At the rev-vdW-DF2 level, Pd$_{4}$Au$_{4}$Ge (I4/mmm, #139) shows an electronic DOS in a window of about ±0.2 eV centered on the Fermi energy of 0.408 states/eV per atom.
According to r2SCAN-L, Ba$_{2}$FeO$_{2}$F$_{2}$ (I4/mmm, #139) has an electronic DOS in a window of about ±0.2 eV centered on the Fermi energy of 0.266 states/eV per atom, a near-E$_{F}$ spin polarization of -75.66 % and a largest local spin magnetic moment μ$_{spin}$ of 3.315 μB.
According to DFT-PBEsol, Sn3SiGe4 (Cm) (-1.5% uniaxial strain along [001]) has an electronic DOS in a window of about ±0.2 eV centered on the Fermi energy of 0.120 states/eV per atom, a strain energy of 1.436 meV per atom and an applied uniaxial stress (σ > 0 for tension) of -1.106 GPa.
At the r2SCAN+SOC level, Cu$_{2}$Au$_{2}$Ag (C2/c, #15) (biaxially strained by -0.75% in the (001) plane) shows an electronic DOS in a window of about ±0.2 eV centered on the Fermi energy of 0.260 states/eV per atom.